r2SCAN+rVV10 gives the reaction [C2H3O2]* + Hf(OtBu)4 → OtBu* + [C2H3O2]Hf(OtBu)3 (Hf(OtBu)4 = tetrakis(tert-butoxo)hafnium) at a full inhibitor layer of acetic acid (bound by AcOH + OH* → C2H3O2* + H2O; 3.4 per nm²) on a-SiO2 slab with 4.1 surface OH per nm² (1.45 nm² supercell) (remark: an unconfirmed saddle; one patch of a glass that a learned potential made; the slab has a lower form) a d_short(Hf-O) of the reacting pairs at the TS of 2.52 Å, a longer of the two reacting Hf-O distances at the TS of 3.70 Å, a d_short(O-Si) of the reacting pairs at the TS of 1.66 Å and a longer of the two reacting O-Si distances at the TS of 2.42 Å.